First-principles data

pristine Ru(0001) surface, reaction TaCl5 → TaCl4* + Cl* (dissociative adsorption), periodic surface cell, 1.01 nm² by r²SCAN+rVV10 -> Bader partial charge of the reacting ruthenium atom at the transition state -0.15 e, Bader partial charge of the reacting tantalum atom at the transition state 2.01 e, Bader partial charge of the reacting chlorine atom at the transition state -0.48 e